## anti-CdI2-type Ti2O, Au-on-Ti substitution, 25% Au
r2SCAN+D3(BJ)-ATM results
density of states N(E) averaged over approximately E_F ± 0.4 eV: 0.591 states/eV per atom

## TiMoN2 (space group P63/mmc)
LDA results
density of states N(E) averaged over approximately E_F ± 0.4 eV: 0.426 states/eV per atom

## A15 Ta3Au (space group Pm-3n), Cu substituting for Au, 1 in 8
r2SCAN+SOC results
density of states N(E) averaged over approximately E_F ± 0.4 eV: 0.988 states/eV per atom

## HfZr5GaBi2 (space group Amm2)
LAK results
density of states N(E) averaged over approximately E_F ± 0.4 eV: 0.385 states/eV per atom

## Hf2VTa2C5 (space group Cm)
HSE06 results
density of states N(E) averaged over approximately E_F ± 0.4 eV: 0.246 states/eV per atom

## USi3 (space group Pm-3m)
HISS results
density of states N(E) averaged over approximately E_F ± 0.4 eV: 0.491 states/eV per atom

## Mg2YPd3 (space group P4/mmm), La-on-Y substitution, 1 in 4
HSE12s results
density of states N(E) averaged over approximately E_F ± 0.4 eV: 0.379 states/eV per atom

## Fe8Co (space group I4/mmm), neutral Co-on-Fe antisite defect (next to 2 Co and 6 Fe), 27-atom cell
r²SCAN results
density of states N(E) averaged over approximately E_F ± 0.4 eV: 0.579 states/eV per atom
spin polarization around the Fermi energy: -53.67 %
total magnetization of the cell: 67.76 μB
largest local magnetic moment (spin contribution): 2.860 μB

## BaZn2Al (space group R3m)
PBEsol results
density of states N(E) averaged over approximately E_F ± 0.4 eV: 0.652 states/eV per atom

## Ti5MoSe8 (space group P-1), close pair
HSE06 results
density of states N(E) averaged over approximately E_F ± 0.4 eV: 0.397 states/eV per atom

## CoAl2 (space group P4/mmm), Cd-on-Al substitution, 1 in 16
PBEsol results
density of states N(E) averaged over approximately E_F ± 0.4 eV: 0.453 states/eV per atom

## CoNi2Pt2 (space group C2)
SOGGA results
density of states N(E) averaged over approximately E_F ± 0.4 eV: 1.341 states/eV per atom
spin polarization around the Fermi energy: -49.30 %
largest local magnetic moment (spin contribution): 1.874 μB